{"formula": "RuNbN2", "sg": "P4/mmm", "case": "at 6 GPa", "xc": "GGA-PBE", "remark": "without LO-TO splitting", "ω_max(Γ) [cm-1]": 479}